Task: estimate the HSE06 hybrid DFT result for Zn<sub>3</sub>PtSn<sub>8</sub> (space group Pm-3m).
Answer: volume per atom 25 Å³/atom